Simulation summary

1. α-Al2O3 [R-3c], Co on Al's site, charge +1, spin 1/2, about C3 symmetry, nucleus: O with 3 Al at 1.88 to 2.01 Å and 1 Co at 1.90 Å, 1.9 Å from the atom with the most spin, mean of 3 alike: HSE06 hybrid DFT ¹⁷O principal hyperfine coupling constant (smallest in magnitude) -3.02 MHz, ¹⁷O HFC principal value A$_{ii}$ (second largest in magnitude) -9.33 MHz, ¹⁷O principal hyperfine coupling constant (largest in magnitude) 12.5 MHz, core contribution to the ¹⁷O Fermi contact term -3.98 MHz
2. bare siloxane-terminated α-quartz SiO$_2$(0001), reaction AlMe3 → AlMe2* + Me* (dissociative adsorption), in-plane supercell area of 1.44 nm²: rev-vdW-DF2//r2SCAN+rVV10 (remark: not checked against measurements) reactant adsorption energy (negative if bound) -0.50 eV
3. pristine (110) facet of Mo, ordered monolayer of C6H6O (R-OH → RO* + ½ H2, R = phenyl), 3.58 × 10¹⁴ molecules/cm², 1 per cell: r2SCAN+rVV10 on rev-vdW-DF2 geometries (remark: not checked against measurements) bare-substrate work function 4.76 eV
4. monoclinic HfO$_2$ [P2$_1$/c], Al$_{\mathrm{Hf}}$-Ta$_{\mathrm{Hf}}$ associate, charge +1, spin 1/2, about C1 symmetry, nucleus: Al with 6 O at 1.84 to 2.10 Å, part of the defect, 2.08 Å from the atom with the most spin: PBEsol on HSE06 geometries (remark: a lower, rearranged state exists; the isotropic part lacks core polarization) isotropic component of the aluminum-27 hyperfine interaction -16.3 MHz, axial part b of the aluminum-27 hyperfine interaction (A∥ = A$_{iso}$ + 2b) 0.48 MHz
5. 5-coordinate surface site on α-AlF$_3$(01$\bar{1}$2), ligand transfer F* + BCl3 → Cl* + BFCl2, which hands Cl to a top Al atom (originally bonded to 5 F; already with 1 Cl in place of as many F), surface area of 1.92 nm² per cell: RPBE//r2SCAN+rVV10 (remark: not checked against measurements; other bonds change too; the ligand ends on another atom) net reaction energy including product desorption, relative to the separated reactants -0.12 eV
6. Ru(C₂H₄)F₄* → RuF₄* + C₂H₄* on Al/Ru-terminated RuAl(110): r2SCAN+rVV10//rev-vdW-DF2 (remark: the same calculation in rev-vdW-DF2 missed its lab check; the energy of spin polarization is rev-vdW-DF2's; only an estimate, as no saddle converged; the slab's lower magnetic state isn't used) barrier height from the adsorbed reactant to the transition state 0.74 eV
7. an O vacancy near the interface of orthorhombic HfO2(100) on amorphous SiO2, 5.7 Å into the orthorhombic HfO2 from interface 2, at a site bonded to 3 Hf: HISS (remark: one site in one model; the same calculation in HSE06 missed its lab check) E$_t$ − E$_V$ (+1/0, o-HfO$_2$) 4.76 eV, E$_t$ − E$_V$ (0/-2, o-HfO$_2$) 6.11 eV
8. β-Si3N4(0001) with 6.0 NH2 and 6.0 NH per nm², C atom (in a molecule with no bond to the surface; bonded to H and 2 C; one of 5 alike) of intact adsorbed SiPh(OMe)3, coverage 0.67 per nm²: r2SCAN ΔSCF on r2SCAN+rVV10 geometries (remark: not checked against measurements) initial-state part of the C 1s shift (relative to C bonded to H and 2 C in gaseous SiPh(OMe)3, a mean over 5 such atoms) 0.02 eV
9. amorphous Ga2O3, O atom (bonded to 3 Ga; 2.88 Å from the defect) at interstitial H (charge -1; as H on metal; nearest metals Ga at 1.5 Å, Ga at 2.6 Å, Ga at 3.4 Å, Ga at 3.4 Å and Ga at 3.5 Å): r2SCAN meta-GGA (remark: not checked against measurements; a learned potential made the glass; usually not the lowest form at this charge; without the cell's charged background, about 0.2 eV higher per unit of positive charge; with the core hole its sign may differ) initial-state chemical shift of the O 1s binding energy from its mean in the defect-free film -0.14 eV, initial-state contribution to the O 1s binding energy shift, referenced to the same atom with no defect present -0.02 eV
10. clean Si(100)-p(2×2) asymmetric-dimer surface after addition of 13.5 F/nm², one impact of a neutral 25 eV He atom, impinging normally, impact parameters 0.72 Å (F, 1.0 Å above the top) and 1.81 Å (Si, 0.2 Å below the top), slab 0 K: PBEsol on r2SCAN geometries (remark: not checked against measurements; one trajectory, not a mean; too near zero to tell its sign) E$_{final}$ − E$_{initial}$ (relaxed slab + outgoing species at rest vs. untouched slab + free projectile) 0.15 eV
11. amorphous 2:1:3 indium-gallium-zinc oxide, Zn atom (bonded to 4 O at 1.93 to 2.01 Å), defect-free, melt-quenched sample 6: LAK on r2SCAN geometries (remark: such values missed their lab check; a learned potential made the glass) ⁶⁷Zn NQCC (C_Q) 16.2 MHz
12. bare amorphous InGaZnO$_4$ substrate, F atom (in ClF2; bonded to Cl) of reacted ClF3 (split into ClF2 (on In and O) and F (on Zn)), surface coverage 0.86 nm⁻²: r2SCAN ΔSCF on r2SCAN+rVV10 geometries (remark: not checked against measurements; one small patch, and a learned potential made the glass; other products may be lower; less sure, as electrons probably drifted into a level that the hole pulls down) F 1s core-level shift vs. the mean of the 3 F atoms bonded to Cl in gas-phase ClF$_3$ -0.98 eV, CLS_FS of F 1s with respect to F bonded to Cl in gaseous ClF$_3$, a mean over 3 such atoms -1.90 eV
13. CoSi$_2$ [Fm$\bar{3}$m], vacancy-mediated migration of K, Si-site substitutional–vacancy pair, vacancy also on the Si site: RPBE on r2SCAN geometries (remark: not checked against measurements; the host rearranges differently round the pair and the lone vacancy) vacancy–solute binding energy, positive for attraction 3.61 eV
14. reaction MoCl$_4$* + SiH$_3$* → MoCl$_3$* + SiH$_3$Cl* on the Si-terminated Mo$_5$Si$_3$(110) surface: harmonic transition-state theory on optB88-vdW//rev-vdW-DF2 (remark: the same calculation in rev-vdW-DF2 missed its lab check on barriers; the barrier may be far too high, as the path may not begin at the reactant's lowest pose; the path may not begin at the reactant's pose) base-10 logarithm of the per-site reverse rate constant in s⁻¹ at 300 °C and unit coverages -2.9
15. rutile GeO$_2$, Ge-site vanadium, charge 0, spin 1/2, about D2h symmetry, nucleus: O with 3 Ge at 1.87 to 1.92 Å, 3.45 Å from the atom with the most spin, mean of 4 alike: r2SCAN on HSE06 geometries (remark: in a test radical the isotropic part was over 25% off the all-electron value) ¹⁷O A$_{iso}$ -3.00 MHz, electron–nuclear dipolar coupling constant T for ¹⁷O (A∥ = A$_{iso}$ + 2T) -0.56 MHz
16. ordered AlSb$_{0.125}$As$_{0.875}$ [F$\bar{4}$3m], Rh$_{\mathrm{Al}}$, site 16e of an ordered alloy, neighbours 3×As and 1×Sb, ⟨d⟩ = 2.49 Å: HSE06 hybrid DFT nearest-neighbor Rh-As distance (charge state +1) 2.39 Å, displacement of Rh from the lattice site in charge state +1 0.12 Å, nearest-neighbor Rh-As distance (charge state 0) 2.37 Å, displacement of Rh from the lattice site in charge state 0 0.26 Å, nearest-neighbor Rh-As distance (charge state -1) 2.39 Å, displacement of Rh from the lattice site in charge state -1 0.27 Å
17. hydroxylated (0001) slab of hexagonal La$_2$O$_3$ (OH coverage: 10.0 nm⁻²), surface O atom (bonded to 2 H and La; donating an H bond to O; 0.1 Å above the adsorbate-free surface's top heavy atom) beside intact adsorbed acetylacetone (enol), surface coverage 0.83 nm⁻²: r2SCAN on r2SCAN+rVV10 geometries (remark: one of several forms of this termination; the surface is metastable, as it has a lower form; at best metastable, as a reacted form is lower; a bond of the surface opens; a little less sure, as it converged slowly) final-state Bader charge of O, including the core-hole charge -0.85 e
18. 0.25 ML O(hcp)/Ru(0001)-(2×2), C atom (bonded to 2 H, C and Si) of intact adsorbed Si(nPr)(OMe)3, surface coverage 0.57 nm⁻²: r2SCAN on r2SCAN+rVV10 geometries atoms-in-molecules (AIM) charge on C in the ground state -0.76 e, final-state Bader charge of C, including the core-hole charge -1.42 e, number of electrons gained by the adsorbate on core-hole formation from Bader analysis, which overestimates the charge transfer 0.24
19. gaseous SiF(SH), name: fluoro(sulfanyl)silicon: G0W0@ωB97X-D3(BJ)//ωB97X-D3(BJ) negative of the energy of occupied level 7 relative to vacuum, counted from the highest, degenerate levels grouped 18.4 eV